DFT results

Q: What does DFT (r2SCAN) give for the Ti-Pd-Cu compound TiPd₇Cu₄ (P3̄m1)?
A: The interband imaginary permittivity ε″ at 3 eV is 12 and the interband imaginary permittivity ε″ at 5 eV is 6.1.

Task: estimate the DFT (r2SCAN) result for barium cobalt silicide (BaCo₂Si₂) (I4/mmm).
Answer: interband imaginary permittivity ε″ at 3 eV 12 and interband imaginary permittivity ε″ at 5 eV 6.2